Simulation summary

When a (11-20) slab of OsBaF6 (R-3m) (11.3 Å thick layer) is calculated with r²SCAN, the γ_surf is 0.3 J m-2.